When HCl adsorbed on bare β-Si3N4(0001) (coverage 0.67 per nm², intact) is calculated with r2SCAN+rVV10 (remark: the surface is metastable, as it has a lower form; at best metastable, as a reacted form is lower in r2SCAN+rVV10), the shortest bond from adsorbate Cl to surface Si is 2.35 Å and the largest change in Cl-H bond length on adsorption is 0.019 Å.

When BCl3 on clean CoSi2(111) with a Si-Co-Si trilayer termination (intact molecule, surface coverage 0.91 nm^-2) is calculated with r2SCAN+rVV10 (remark: at best metastable, as a reacted form is lower in r2SCAN+rVV10), the shortest bond from adsorbate Cl to surface Si is 2.36 Å, the shortest bond from adsorbate B to surface Co is 2.01 Å and the largest change in B-Cl bond length on adsorption is 0.220 Å.

We ran rev-vdW-DF2 on SiHCl2 adsorbed on Si-terminated MnP-type RhSi(011) (axes b < a < c) (remark: some starts fell apart, so it may be short-lived) and found that its shortest bond from adsorbate Cl to surface Si is 2.52 Å, its shortest bond from adsorbate Si to surface Rh is 2.30 Å, its shortest bond from adsorbate H to surface Rh is 1.89 Å, its longest Cl-Si bond length within the adsorbate is 2.21 Å and its Si-H bond length within the adsorbate is 1.60 Å.

We ran r2SCAN+rVV10 on MoOCl4 adsorbed on Si(100)-(2×1), with one H on each dimer atom (coverage 0.85 per nm², intact) (remark: partly dissociated, with a bond stretched by over 18%; at best metastable, as a reacted form is lower in r2SCAN+rVV10; a bond of the surface opens) and found that its shortest bond from adsorbate Cl to surface Si is 2.15 Å, its shortest bond from adsorbate O to surface Si is 1.67 Å, its largest change in Mo-Cl bond length on adsorption is 0.447 Å and its largest change in Mo-O bond length on adsorption is 0.244 Å.